Computed values

Task: estimate the DFT (LDA) result for TiNb (#59) (remark: doubtful: it includes the strain energy of another functional's geometry).
Answer: energy of formation 0.1 eV per atom

Task: estimate the DFT-PBEsol result for Ti6MoFe (#200).
Answer: energy of formation 0.0 eV per atom

Task: estimate the DFT-r2SCAN result for LaGdTa2O8 (#3) (1 + 1 superlattice) (remark: doubtful: it includes the strain energy of another functional's geometry).
Answer: energy of formation -3.5 eV per atom

Task: estimate the DFT-PBEsol result for Al2SnBi2 (#139).
Answer: energy of formation 0.2 eV per atom